First-principles data

Formula; Case; Method; Remark; log10 of the attempt frequency for reaction from the adsorbed state in s⁻¹ at 250 °C; log10 of the surface reaction rate constant relative to the adsorbed state, k in s⁻¹, T = 250 °C
pristine Ru(0001); "reaction [S]* + HfCl4 → Cl* + [S]HfCl3* at a full inhibitor layer of benzenethiol (bound by PhSH → C6H5* + S* + ½ H2; 1.9 per nm²), 1.57 nm² cell, gas at 10 Pa"; transition-state theory on r2SCAN+rVV10; "not checked against measurements; an unconfirmed saddle; with estimated vibrations"; 13.1; 7.4
pristine W(110); "reaction Hf(OtBu)4 → Hf(OtBu)3* + OtBu* (Hf(OtBu)4 = tetrakis(tert-butoxo)hafnium) at a full inhibitor layer of 3-hexyne (bound by hexyne → C6H9* + ½ H2; 3.4 per nm²), 1.48 nm² cell, gas at 10 Pa"; transition-state theory on r2SCAN+rVV10; "not checked against measurements; a surface atom is drawn up, over an unknown barrier; from a constrained structure, not a true saddle; with estimated vibrations"; 9.8; -42.8